formula; space group; method; result
La₅Ir₂; C2/c, no. 15; r²SCAN; "free-carrier plasma frequency 1.98 eV; root-mean-square Fermi velocity 2.09 ×10⁵ m/s; interconnect figure of merit ρλ 28.2 ×10⁻¹⁶ Ω m²; minimum plasma frequency 1.92 eV; highest plasma frequency ωp in any direction 2.02 eV; figure of merit ρλ along the optimal transport axis 27.0 ×10⁻¹⁶ Ω m²"
C₆H₉BrINO; P2₁/c, no. 14; r²SCAN+rVV10; "n(N 2p) per atom summed over filled states 3.9; occupied N 2p band centre relative to the VBM -8.04 eV; n(I 5p) per atom summed over filled states 4.9; occupied I 5p band centre relative to the VBM -1.59 eV; n(Br 4p) per atom summed over filled states 5.6; occupied Br 4p band centre relative to the VBM -1.09 eV"